DFT results

According to r2SCAN+rVV10, the (10-12) face of hexagonal Cs<sub>2</sub>Au intermetallic (P6<sub>3</sub>/mmc) has a work function φ of 1.87 eV.

At the r²SCAN level, the (110) surface of Lu5Se6S2 (P4332) shows a work function φ of 5.44 eV.

According to r²SCAN, the (001) face of tetragonal Ni<sub>2</sub>Rh<sub>2</sub>Ga<sub>3</sub>Sn<sub>2</sub> intermetallic (P4/nmm) (ISPIN = 1) has a work function φ of 4.89 eV.

At the r²SCAN level, the (411) face of tetragonal TiPt<sub>8</sub> intermetallic (I4/mmm) shows a work function φ of 5.28 eV.

At the r²SCAN level, the (201) surface of La2Ir (Pnma) shows a work function φ of 2.38 eV.

At the r2SCAN+rVV10 level, the (10-10) hexagonal thorium silicide ThSi<sub>2</sub> surface (P6/mmm) shows a work function φ of 4.46 eV.

According to PBEsol, the (001) monoclinic lutetium hafnium gallium nitride Lu<sub>4</sub>Hf<sub>6</sub>Ga<sub>2</sub>N<sub>5</sub> surface (C2/m) has a work function φ of 3.26 eV.

At the r²SCAN level, the (112) orthorhombic BaNi<sub>2</sub>P<sub>4</sub> surface (ISPIN = 1) shows a work function φ of 3.88 eV.

According to r2SCAN+rVV10, the (110) tetragonal zirconium telluride ZrTe surface (I4<sub>1</sub>md) has a work function φ of 3.47 eV.

At the r²SCAN level, the (01-11) face of trigonal NiCuSn<sub>2</sub> intermetallic (P-3m1) (ISPIN = 1) shows a work function φ of 4.37 eV.

According to r²SCAN, the (312) face of tetragonal Zr<sub>2</sub>Ir intermetallic (I4/mcm) has a work function φ of 3.82 eV.

At the r²SCAN level, the (100) triclinic TaMo<sub>5</sub>HTe<sub>8</sub> surface (P-1) shows a work function φ of 4.95 eV.

At the r²SCAN level, the (11-20) hexagonal samarium zirconium nitride Sm<sub>5</sub>ZrN<sub>6</sub> surface (P6<sub>3</sub>/mmc) shows a work function φ of 2.44 eV.

At the r²SCAN level, the (100) tetragonal zirconium antimonide Zr<sub>3</sub>Sb surface (I-4) shows a work function φ of 3.51 eV.

At the r2SCAN+rVV10 level, the (01-15) face of rhombohedral TiBe<sub>3</sub> intermetallic (R-3m) shows a work function φ of 4.20 eV.

According to r²SCAN, the (103) tetragonal barium strontium palladium silicide BaSrPd<sub>4</sub>Si<sub>4</sub> surface (P4/mmm) has a work function φ of 3.47 eV.

At the PBEsol level, the (112) face of tetragonal NbInAl<sub>2</sub> intermetallic (I4/mmm) shows a work function φ of 4.29 eV.

At the r²SCAN level, the (211) anti-rutile Ti<sub>2</sub>N surface shows a work function φ of 3.36 eV.

At the r²SCAN level, the (001) orthorhombic scandium rhenium carbide Sc<sub>3</sub>ReC<sub>4</sub> surface (Immm) shows a work function φ of 2.60 eV.

According to r²SCAN, the (110) face of orthorhombic Ti<sub>2</sub>Pd<sub>2</sub>Pt intermetallic (Cmcm) has a work function φ of 3.89 eV.

At the r2SCAN+rVV10 level, the (10-12) CoSn-type RhPb surface shows a work function φ of 4.36 eV.

At the r²SCAN level, the (01-11) trigonal magnesium hafnium arsenide MgHfAs<sub>2</sub> surface (P-3m1) shows a work function φ of 4.00 eV.

At the r2SCAN+rVV10 level, the (11-20) trigonal sodium bismuth sulfide Na<sub>6</sub>BiS<sub>2</sub> surface (P-3m1) shows a work function φ of 2.56 eV.

At the r²SCAN level, the (100) orthorhombic potassium niobium oxide K<sub>4</sub>Nb<sub>9</sub>O<sub>16</sub> surface (Fmm2) shows a work function φ of 1.81 eV.